Task: estimate the rev-vdW-DF2 result for cyclo-CH<sub>2</sub>CHCHCH<sub>2</sub>CHCHCHCH adsorbed on Rh(100).
Answer: shortest bond from adsorbate C to surface Rh 2.10 Å and longest C-C bond length within the adsorbate 1.53 Å